Calculated properties

| formula | space group | system | method | remark | result | expt. |
|---|---|---|---|---|---|---|
| B2NP | P3m1 | - | MACE-MPA-0 (machine-learned potential) | - | Hill-averaged shear modulus GH 91.62 GPa; Hill-averaged Young's modulus 236.3 GPa; C11 278.7 GPa; C12 108.9 GPa; C13 120.5 GPa; C33 483.9 GPa | - |
| Ga6 Ti1 W1 | #12 | - | r²SCAN | - | atomic volume 15 Å³/atom | - |
| BiRuO3 | R3c | +1.5% biaxial strain in the (0001) plane | MACE-MPA-0 (machine-learned potential) | - | atomic volume 13 Å³/atom | - |
| Cl6 Cr1 K1 Li1 | #216 | - | PBEsol | - | atomic volume 23 Å³/atom | - |
| rock-salt ZnTe | #225 | - | PBE | doubtful: it includes the strain energy of another functional's geometry | E_f -0.2 eV per atom | ZnTe (cubic, F-43m): formation enthalpy = -120 kJ/mol |
| Cd1 S1 Se1 Zn1 | #156 | - | PBEsol | - | atomic volume 24 Å³/atom | - |
| Al2 Ga3 P5 | #160 | - | PET-OMAD-S (machine-learned potential) | - | E_f -0.5 eV per atom | - |
| Ag2 S1 | #63 | -2.4% biaxial strain parallel to (001) | HSE06@PBE | - | calculated E_gap 2.2 eV | unstrained Ag2 S1 (P21/c): band gap = 1.1 eV |
| NbW2Ga6 | C222 | - | PBEsol | - | atomic volume 15 Å³/atom | - |
| CdZn2Ga2O6 | R3m | - | PBE | - | effective mass of electrons 0.15 m₀ | - |
| Mo2 Si4 Ti1 Zr1 | #25 | - | LAK | doubtful: it includes the strain energy of another functional's geometry | E_f -0.2 eV per atom | - |
| O6 Pb2 Ti1 Zr1 | #107 | - | vdW-DF-cx | - | hole effective mass mh* harmonically averaged over directions 0.491 m₀ | - |